First-principles data

At the rev-vdW-DF2 on r2SCAN+rVV10 geometries level, one Kr atom in amorphous SiO2 of ordinary density, built by bond switching (at one cell's lowest site, centred 3.2 Å from the nearest atom of the undisturbed glass, closest contact Kr to O 3.24 Å) (remark: not checked against measurements; the glass is a bond-switching model) shows a dissolution energy (referenced to the free gas, negative if favorable) of -0.25 eV.
At the PBEsol on r2SCAN geometries level, Ni_i in amorphous Al2O3 (total charge -1, EF halfway between the band edges, sample mean over cells with the metal at each cell's lowest-energy site) (remark: not checked against measurements; a learned potential made the glass; this method may prefer other sites) shows a solution energy with respect to elemental bulk Ni of 4.34 eV and a solution energy with a gas-phase Ni atom as reference of -1.12 eV.